Calculated properties

[HISS] a Ge vacancy near the interface of GeO2 on Ge(001), 0.9 Å into the Ge from interface 1, at a site bonded to 2 Ge + 2 O (remark: one site in one model; one charge is only metastable; includes a wider rearrangement of the stack; not converged with the cell's size; the same calculation in HSE06 missed its lab check): transition level above valence band of Ge (-2/-3) = 1.19 eV
[TASK] interstitial H near the interface of Al2O3 on Ge(001), 0.2 Å into the Ge from interface 1, the upper (001) face of Ge against Al2O3, bonded to 1 O at charge +1, bonded to 1 Ge at charge -1 (remark: one site in one model; one charge is only metastable; not converged with the cell's size; its depth differs with its charge; the same calculation in HSE06 missed its lab check): transition level above valence band of Ge (+1/0) = 1.38 eV